First-principles data

Formula & Case & Method & Remark & ¹⁷O quadrupole coupling constant (C_Q) [MHz] \\
\hline
low-density a-InGaZnO4 (ρ = 5.24 g/cm³) & O atom (bonded to 1 Ga and 2 Zn; 3.46 Å from the defect) at interstitial H (charge +1; as a hydroxyl; nearest metals Ga at 2.4 Å, Zn at 2.5 Å, Ga at 2.7 Å, Ga at 3.4 Å and Zn at 3.5 Å) & HSE06 on r2SCAN geometries & such values missed their lab check; a learned potential made the glass & 5.10 \\